An O atom (bonded to 1 In and 2 Ga; 3.06 Å from the defect) at an O vacancy (charge 0; the missing O was bonded to 1 In and 2 Ga; nearest metals Ga at 1.5 Å, In at 1.9 Å, Ga at 2.7 Å, Zn at 3.2 Å and Zn at 3.3 Å) in low-density a-InGaZnO4 (ρ = 4.75 g/cm³) was studied in DFT (r2SCAN) (remark: not checked against measurements; a learned potential made the glass; with the core hole its sign may differ), where its initial-state oxygen 1s core-electron binding energy minus its mean value in the film without defects equals 0.27 eV and its initial-state O 1s core-level binding energy shift relative to the same atom in the defect-free structure equals -0.24 eV.